Calculated properties

r²SCAN+rVV10 gives orthorhombic Bi2Se3 in Pnma a relative change in cell parameter a (%) for a relative volume change of 1% of 0.66, a Δb/b (%) per 1% ΔV/V of 0.12 and a relative change in cell parameter c (%) for a relative volume change of 1% of 0.22.
r2SCAN meta-GGA gives orthorhombic Gd3GaO6 (gadolinium gallium oxide) in #36 a relative change in cell parameter a (%) for a relative volume change of 1% of 0.36, a Δb/b (%) per 1% ΔV/V of 0.38 and a relative change in cell parameter c (%) for a relative volume change of 1% of 0.25.
r²SCAN+rVV10 gives wurtzite indium antimonide in #186 a relative change in cell parameter a (%) for a relative volume change of 1% of 0.34 and a relative change in cell parameter c (%) for a relative volume change of 1% of 0.32.
r2SCAN meta-GGA gives rhombohedral BaNb2O3(PO4)2 in #167 a relative change in cell parameter a (%) for a relative volume change of 1% of 0.38 and a relative change in cell parameter c (%) for a relative volume change of 1% of 0.24.
r2SCAN meta-GGA predicts that trigonal Fe3Co4Ge2 (iron cobalt germanide) in #164 has a relative change in cell parameter a (%) for a relative volume change of 1% of 0.32 and a relative change in cell parameter c (%) for a relative volume change of 1% of 0.35.
r²SCAN+rVV10 gives monoclinic Ba2Bi2O2Te3 in #12 a relative change in cell parameter a (%) for a relative volume change of 1% of 0.45, a Δb/b (%) per 1% ΔV/V of 0.23 and a relative change in cell parameter c (%) for a relative volume change of 1% of 0.44.
r2SCAN meta-GGA predicts that B33 ZrAl has a relative change in cell parameter a (%) for a relative volume change of 1% of 0.42, a Δb/b (%) per 1% ΔV/V of 0.30 and a relative change in cell parameter c (%) for a relative volume change of 1% of 0.28.
r2SCAN meta-GGA predicts that monoclinic Na2Gd2MgSi4O12F2 in #14 has a relative change in cell parameter a (%) for a relative volume change of 1% of 0.42, a Δb/b (%) per 1% ΔV/V of 0.36 and a relative change in cell parameter c (%) for a relative volume change of 1% of 0.22.
r2SCAN meta-GGA gives monoclinic strontium dialuminate in #15 a relative change in cell parameter a (%) for a relative volume change of 1% of 0.38, a Δb/b (%) per 1% ΔV/V of 0.33 and a relative change in cell parameter c (%) for a relative volume change of 1% of 0.31.
r2SCAN meta-GGA gives hexagonal Sm-Au-Sn compound SmAuSn in #186 a relative change in cell parameter a (%) for a relative volume change of 1% of 0.25 and a relative change in cell parameter c (%) for a relative volume change of 1% of 0.51.
r2SCAN meta-GGA gives tetragonal Ti-Cu compound Ti2Cu in #139 a relative change in cell parameter a (%) for a relative volume change of 1% of 0.33 and a relative change in cell parameter c (%) for a relative volume change of 1% of 0.33.
r²SCAN+U predicts that tetragonal Ca6VO8 (calcium vanadium oxide) in #139 has a relative change in cell parameter a (%) for a relative volume change of 1% of 0.32 and a relative change in cell parameter c (%) for a relative volume change of 1% of 0.35.
r²SCAN+rVV10 gives orthorhombic K2SiP2 in #72 a relative change in cell parameter a (%) for a relative volume change of 1% of 0.44, a Δb/b (%) per 1% ΔV/V of 0.35 and a relative change in cell parameter c (%) for a relative volume change of 1% of 0.21.
r2SCAN meta-GGA gives tetragonal Ti-Ga compound Ti5Ga3 in #140 a relative change in cell parameter a (%) for a relative volume change of 1% of 0.30 and a relative change in cell parameter c (%) for a relative volume change of 1% of 0.40.
r²SCAN+rVV10 predicts that rhombohedral Mg4TeSe3 in #160 has a relative change in cell parameter a (%) for a relative volume change of 1% of 0.34 and a relative change in cell parameter c (%) for a relative volume change of 1% of 0.32.
r2SCAN meta-GGA predicts that hexagonal Zr-V-Ru compound Zr2V3Ru in #194 has a relative change in cell parameter a (%) for a relative volume change of 1% of 0.37 and a relative change in cell parameter c (%) for a relative volume change of 1% of 0.26.
r²SCAN+rVV10 gives tetragonal Ag2CdSiSe4 in #121 a relative change in cell parameter a (%) for a relative volume change of 1% of 0.34 and a relative change in cell parameter c (%) for a relative volume change of 1% of 0.32.
r²SCAN+U gives orthorhombic Sr4FeNbO8 (strontium iron niobium oxide) in #65 a relative change in cell parameter a (%) for a relative volume change of 1% of 0.35, a Δb/b (%) per 1% ΔV/V of 0.29 and a relative change in cell parameter c (%) for a relative volume change of 1% of 0.36.
r2SCAN meta-GGA predicts that rhombohedral magnesium cyanamide in #166 has a relative change in cell parameter a (%) for a relative volume change of 1% of 0.45 and a relative change in cell parameter c (%) for a relative volume change of 1% of 0.11.
r2SCAN meta-GGA gives rhombohedral lanthanum aluminate a relative change in cell parameter a (%) for a relative volume change of 1% of 0.34 and a relative change in cell parameter c (%) for a relative volume change of 1% of 0.32.
r2SCAN meta-GGA gives tetragonal Sc-Mg-Ru compound Sc3MgRu2 in #123 a relative change in cell parameter a (%) for a relative volume change of 1% of 0.18 and a relative change in cell parameter c (%) for a relative volume change of 1% of 0.64.
r²SCAN+U gives YCu3V4O12 in C2/m a relative change in cell parameter a (%) for a relative volume change of 1% of 0.32, a Δb/b (%) per 1% ΔV/V of 0.33 and a relative change in cell parameter c (%) for a relative volume change of 1% of 0.33.
r²SCAN+U predicts that orthorhombic yttrium orthoferrite in #62 has a relative change in cell parameter a (%) for a relative volume change of 1% of 0.26, a Δb/b (%) per 1% ΔV/V of 0.40 and a relative change in cell parameter c (%) for a relative volume change of 1% of 0.34.
r²SCAN+U predicts that orthorhombic BaPr2NiO5 (barium praseodymium nickel oxide) in #71 has a relative change in cell parameter a (%) for a relative volume change of 1% of 0.30, a Δb/b (%) per 1% ΔV/V of 0.38 and a relative change in cell parameter c (%) for a relative volume change of 1% of 0.32.
r2SCAN meta-GGA predicts that rhombohedral Zr5Ga2C3 (zirconium gallium carbide) in #166 has a relative change in cell parameter a (%) for a relative volume change of 1% of 0.30 and a relative change in cell parameter c (%) for a relative volume change of 1% of 0.40.
r2SCAN meta-GGA gives MgGeP2 in I-42d a relative change in cell parameter a (%) for a relative volume change of 1% of 0.27 and a relative change in cell parameter c (%) for a relative volume change of 1% of 0.45.
r2SCAN meta-GGA predicts that monoclinic Zn2Sn3O8 (zinc tin oxide) in #12 has a relative change in cell parameter a (%) for a relative volume change of 1% of 0.58, a Δb/b (%) per 1% ΔV/V of 0.17 and a relative change in cell parameter c (%) for a relative volume change of 1% of 0.17.
r²SCAN+rVV10 gives monoclinic Sr2Bi2O2Te3 in #12 a relative change in cell parameter a (%) for a relative volume change of 1% of 0.54, a Δb/b (%) per 1% ΔV/V of 0.22 and a relative change in cell parameter c (%) for a relative volume change of 1% of 0.36.
r2SCAN meta-GGA gives tetragonal TiSn2O4 (titanium tin oxide) in #135 a relative change in cell parameter a (%) for a relative volume change of 1% of 0.38 and a relative change in cell parameter c (%) for a relative volume change of 1% of 0.24.
r2SCAN meta-GGA predicts that orthorhombic Ca-Mg-Ag compound CaMgAg in #62 has a relative change in cell parameter a (%) for a relative volume change of 1% of 0.41, a Δb/b (%) per 1% ΔV/V of 0.23 and a relative change in cell parameter c (%) for a relative volume change of 1% of 0.36.
r2SCAN meta-GGA predicts that tetragonal YRu2P2 (yttrium ruthenium phosphide) in #139 has a relative change in cell parameter a (%) for a relative volume change of 1% of 0.25 and a relative change in cell parameter c (%) for a relative volume change of 1% of 0.50.
r2SCAN meta-GGA gives tetragonal AgBiF4 (silver bismuth fluoride) in #123 a relative change in cell parameter a (%) for a relative volume change of 1% of 0.25 and a relative change in cell parameter c (%) for a relative volume change of 1% of 0.51.